First-principles data

ZnSb2O5 (Pbca) by hybrid DFT (HSE06) -> calculated band gap 2.55 eV
BaTeS3(110) surface (Pnma) by r2SCAN+rVV10 -> surface energy 0.41 J/m²